formula & symmetry & system & theory & net spin moment [μB/atom] & measured \\
\hline
RuCoNi & Cm, No. 8 & ε$_{biax}$ = -1.2% in the (100) plane & PBEsol & 0.57 & - \\
MgZn2-type HfFe$_2$ & - & in the unit cell of TiFe$_2$ & LDA & 0.34 & unstrained HfFe2 (MgCu2 type, Fd-3m): saturation moment per atom 0.973 μB \\
Mn2AuAl & Pmmm & -1.5% biaxial strain in the (001) plane & PBE & 1.53 & - \\
ilmenite-type MnGeO$_3$ & - & - & r²SCAN+rVV10 & 0.00 & - \\
Mg$_4$CePtAg$_2$ & R$\bar{3}$m, No. 166 & - & PBE & 0.13 & - \\
TaMnB$_4$ & R3m, No. 160 & +2% biaxial strain parallel to (0001), zero out-of-plane strain & PBE & 0.26 & - \\
CdCoO$_2$ & Pmmm, No. 47 & - & PBE & 0.00 & - \\
PdNi & R-3m & -1.5% uniaxial strain along [11-20] & PBEsol & 0.51 & - \\
MnGa$_2$PbO$_6$ & P$\bar{6}$m2, No. 187 & - & PBE & 0.39 & - \\
FePtPd2 & Fm-3m & at 4 GPa & PBEsol & 0.95 & - \\
TiCoGe & P$\bar{6}$2m, No. 189 & - & PBE & 0.08 & - \\
CrFe$_2$B$_3$ & Amm2, No. 38 & - & PBEsol & 0.57 & - \\